Computed values

r2SCAN run on amorphous In-Zn oxide (In:Zn = 1:3), O atom (bonded to 1 In and 3 Zn; 3.06 Å from the defect) (the higher in coupling of 2 such) at an O vacancy (charge +2; the missing O was bonded to 1 In and 3 Zn; nearest metals In at 2.1 Å, Zn at 2.3 Å, Zn at 2.7 Å, Zn at 3.1 Å and Zn at 3.2 Å) (remark: such values missed their lab check; a learned potential made the glass) finished: quadrupole coupling C_Q of ¹⁷O = 3.00 MHz, field-gradient asymmetry η = 0.48
LAK on r2SCAN geometries run on amorphous oxide with a metal composition of In:Ga:Zn = 2:2:1, O atom (bonded to 2 Ga and 1 Zn at 1.82 to 1.94 Å), no defects, quench #7 (remark: such values missed their lab check; a learned potential made the glass; the sign means little, as η is near 1) finished: quadrupole coupling C_Q of ¹⁷O = 3.56 MHz